First-principles data

amorphous form of InGaZnO₄, In atom (neighbours O at 2.09, 2.11, 2.17, 2.19 and 2.24 Å; nearest metal Ga at 2.93 Å; 2.75 Å from the defect) at interstitial H (charge 0; as H on metal; nearest metals Zn at 1.7 Å, Ga at 2.4 Å, In at 2.7 Å, Zn at 2.8 Å and Ga at 2.9 Å) by DFT-r2SCAN (remark: a learned potential made the glass; the structure isn't a minimum in HSE06; this method's Ga and In couplings were 30 to 70% too small in two measured radicals; the isotropic part lacks core polarization; this form is never the stable one in HSE06) → ¹¹⁵In isotropic hyperfine coupling constant -49.1 MHz, smallest-magnitude eigenvalue of the In-115 hyperfine matrix -47.6 MHz, ¹¹⁵In hyperfine interaction along the principal axis of second-strongest coupling -48.2 MHz, principal value of A(¹¹⁵In) with the largest magnitude -51.6 MHz